DFT results

With SG4, we obtain for the (100) surface of AlInSe₂ (I4/mcm) (t_film = 4.1 Å) a surface energy γ of 0.26 J m⁻².

Calculations on the (001) surface of MgRh₄Se₈ (F4̄3m) (t_film = 10.4 Å) with r2SCAN+SOC (remark: doubtful: it includes the strain energy of another functional's geometry) yield a surface energy γ of 0.41 J m⁻².

With MACE-MPA-0 (machine-learned potential), we obtain for the (110) surface of AsCoMg (Pnma) (t_film = 6.7 Å) a surface energy γ of 1.25 J m⁻².

Calculations on the (101̄0) surface of AgBi₂Pt (P3̄m1) (t_film = 3.8 Å) with DFT-HSE06 (remark: doubtful: it includes the strain energy of another functional's geometry) yield a surface energy γ of 0.42 J m⁻².

With SG4, we obtain for the (010) surface of Zr2Ti3RuN6 (C2/m) (9.2 Å film) (remark: doubtful: it includes the strain energy of another functional's geometry) a surface energy γ of 2.59 J m⁻².

With DFT-r2SCAN, we obtain for the (11-20) surface of Ta4Mo3 (R3m) (11.3 Å film) a surface energy γ of 2.78 J m⁻².

Calculations on the (010) surface of GePtYb (Pnma) (t_film = 6.5 Å) with SCAN+rVV10 (remark: doubtful: it includes the strain energy of another functional's geometry) yield a surface energy γ of 1.56 J m⁻².

Calculations on the (110) surface of Cu₂Pd₃W (P4/mmm) (t_film = 3.9 Å) with DFT-HSE06 (remark: doubtful: it includes the strain energy of another functional's geometry) yield a surface energy γ of 1.81 J m⁻².

Calculations on the (111) surface of Mg₆NSi₂ (Fm3̄m) (t_film = 4.9 Å) with PET-OMat-S (machine-learned potential) yield a surface energy γ of 0.65 J m⁻².

With DFT-HSE06, we obtain for the (100) surface of Sc4GeO8 (C2/m) (10.1 Å film) a surface energy γ of 1.22 J m⁻².

With PET-MAD-S 1.6+D3(BJ) (machine-learned potential), we obtain for the (010) surface of Mg3S2Se (Cc) (18.3 Å film) a surface energy γ of 0.75 J m⁻².

With DFT-r2SCAN, we obtain for the (0001) surface of Sc4Co2Au (R-3m) (14.2 Å film) a surface energy γ of 1.25 J m⁻².

Calculations on the (100) surface of Ta2RuPt (I4/mmm) (6.1 Å film) with DFT-HSE06 (remark: doubtful: it includes the strain energy of another functional's geometry) yield a surface energy γ of 3.02 J m⁻².

With DFT-r2SCAN, we obtain for the (110) surface of Al₂NbRh (P4/mmm) (t_film = 6.2 Å) a surface energy γ of 2.09 J m⁻².

Calculations on the (11-20) surface of PbSn2Se2Te (P3m1) (8.6 Å film) with HISS+SOC (remark: doubtful: it includes the strain energy of another functional's geometry) yield a surface energy γ of 0.14 J m⁻².

Calculations on the (001) surface of AlCoTi (Cmcm) (t_film = 4.0 Å) with DFT-PBEsol yield a surface energy γ of 2.15 J m⁻².

With r2SCAN+SOC, we obtain for the (100) surface of B19 NbPt (t_film = 11.5 Å) (remark: doubtful: it includes the strain energy of another functional's geometry) a surface energy γ of 2.30 J m⁻².

Calculations on the (100) surface of Nb₂Pd (Fmmm) (t_film = 7.2 Å) with DFT-r2SCAN yield a surface energy γ of 2.43 J m⁻².

Calculations on the (001) surface of In₂IrLa (Cmcm) (t_film = 12.2 Å) with r2SCAN+SOC (remark: doubtful: it includes the strain energy of another functional's geometry) yield a surface energy γ of 1.12 J m⁻².

Calculations on the (101̄0) surface of Co₅Pd (P3̄m1) (t_film = 6.6 Å) with DFT-PBEsol yield a surface energy γ of 2.50 J m⁻².

Calculations on the (100) surface of RaAgPoF (P4/nmm) (9.4 Å film) with DFT-r2SCAN yield a surface energy γ of 0.35 J m⁻².

Calculations on the (010) surface of Ca3Ni2Ga3 (C2/m) (8.2 Å film) with HSEsol (remark: doubtful: it includes the strain energy of another functional's geometry) yield a surface energy γ of 1.18 J m⁻².

Calculations on the (110) surface of Al₄PdSi (I4₁/amd) (t_film = 6.3 Å) with DFT-r2SCAN yield a surface energy γ of 1.15 J m⁻².

With optB88-vdW, we obtain for the (010) surface of double perovskite BiLuO₆Sr₂ (t_film = 11.9 Å) (remark: doubtful: it includes the strain energy of another functional's geometry) a surface energy γ of 1.40 J m⁻².

Calculations on the (110) surface of FeIr₄Ru (Pmmm) (t_film = 8.7 Å) with DFT-PBEsol yield a surface energy γ of 2.66 J m⁻².

With SevenNet-0 (machine-learned potential), we obtain for the (0001) surface of A-type O₃Tb₂ (t_film = 5.8 Å) a surface energy γ of 0.77 J m⁻².

With DFT-PBEsol, we obtain for the (010) surface of CoCu3 (C2/m) (3.7 Å film) a surface energy γ of 2.13 J m⁻².

With DFT-r2SCAN, we obtain for the (001) surface of SSc₃Se₂ (Immm) (t_film = 11.4 Å) a surface energy γ of 0.74 J m⁻².

With r2SCAN+SOC, we obtain for the (112̄0) surface of Ga₂Pt₂ScSr (P3̄m1) (t_film = 8.8 Å) (remark: doubtful: it includes the strain energy of another functional's geometry) a surface energy γ of 1.30 J m⁻².

Calculations on the (100) surface of AlPt₂ (Pnma) (t_film = 5.4 Å) with DFT-r2SCAN (remark: doubtful: the cells may differ in a second way, such as a distortion that only some of them made, so their differences needn't come from the stated change) yield a surface energy γ of 1.90 J m⁻².

With Stillinger-Weber (force field), we obtain for the (100) surface of S₅TeZn₆ (C2) (t_film = 5.8 Å) a surface energy γ of 1.11 J m⁻².

Calculations on the (001) surface of Al₃Mo₅ (I4/mcm) (t_film = 6.6 Å) with DFT-r2SCAN yield a surface energy γ of 2.41 J m⁻².